We ran r2SCAN on SH-containing Ge_3≡Ge dangling-bond site near the HfO2/Ge(001) interface (in the germanium layer, 0.6 Å away from interface 2 with HfO2, bottom (001) face) (remark: one site in one model; shallow levels aren't counted; a lower structure may be missing; the passivant also bonds to other atoms; includes a wider rearrangement of the stack; a nearby site is lower; a lower state of another sort isn't counted; its depth differs with its charge) and found that its charge state of lowest formation energy over the whole Ge band gap is 0.00 e.